DFT results

PdNiBr6 [R-3] by PBEsol+DMFT (remark: not the ground state) => largest lasting moment of a d shell in the paramagnet 1.723 μB, largest instantaneous moment of a d shell 1.827 μB
TiNbAs [P4/nmm] by r2SCAN => energy of formation -0.75 eV per atom
NiSiP [F-43m], same cell size and shape as NiAlP by r²SCAN-L => net moment 0.00 μB per atom
Sn<sub>2</sub>Ge<sub>3</sub>Se<sub>2</sub>TeS<sub>2</sub> [Cm] by PET-OMat-S (machine-learned potential) (remark: doubtful: the cell and its end members may not have kept one structure) => energy of mixing from Sn2Ge3Se2Te3 and Sn2Ge3Se2S3 in the Cm structure 4.171 meV/atom